β-GaS (space group P63/mmc), sheet, 1 layer / PET-OMat-S+D3(BJ) (machine-learned potential) / cleavage energy 0.29 J/m²
AgBiAsCl (space group R3m), nanosheet, 4 layers / PET-MAD-S 1.6+D3(BJ) (machine-learned potential) / cleavage energy 0.78 J/m²
HfSn2S6 (space group R-3), nanosheet, 1 layer / PET-OMat-S+D3(BJ) (machine-learned potential) / cleavage energy 0.33 J/m²
TaSnSe4 (space group P2/m), nanosheet, 2 layers / PBE+D3(BJ) / cleavage energy 0.46 J/m²
MoTe4Br (space group P-1), nanosheet, 1 layer / rVV10 / cleavage energy 0.38 J/m²
alpha-MoO3, nanosheet, 1 layer / r²SCAN+rVV10 / cleavage energy 0.41 J/m²
WMoS4 (space group Pmmn), sheet, 2 layers / SevenNet-l3i5+D3(BJ) (machine-learned potential) / cleavage energy 0.56 J/m²
rhombohedral Sb2Te3 (space group R-3m), sheet, 1 layer / r²SCAN+D4 / cleavage energy 0.26 J/m²
1T-SnSSe, nanosheet, 3 layers / PBE+D3(BJ) / cleavage energy 0.36 J/m²
HfSnS4 (space group C2/m), nanosheet, 2 layers / PBE+D3(BJ) / cleavage energy 0.35 J/m²
In2TeSe (space group R3m), sheet, 2 layers / PBE+D3(BJ) / cleavage energy 0.32 J/m²
InNbP2Br2 (space group Pm), nanosheet, 2 layers / PBE+D3(BJ) / cleavage energy 0.35 J/m²
WMoO6 (space group Pmc21), nanosheet, 1 layer / rVV10 / cleavage energy 0.45 J/m²
SnHgS2 (space group R3m), nanosheet, 1 layer / rev-vdW-DF2 / cleavage energy 0.76 J/m²
ZnPTe3 (space group C2/m), sheet, 1 layer / optB88-vdW / cleavage energy 0.31 J/m²
CdMnCl4 (space group C2/m), nanosheet, 1 layer / DFT (LDA) / cleavage energy 0.15 J/m²